Calculated properties

Crystal	System	Functional	Remark	Magnitude of the electrostatic potential step across a lone α-In2Se3 layer on this lattice [V]	Monolayer C11^2D [N/m]	Monolayer C12^2D [N/m]
sliding α-In2Se3 vdW bilayer (inner cation planes fourfold coordinated, initial stacking AcBbA BcCaB, final stacking AcBbA CaAbC)	biaxial strain of -4%, stacking sequence read from the bottom up, capital letters denote anions	r2SCAN+rVV10	not checked against measurements	1.411	96.7	43.3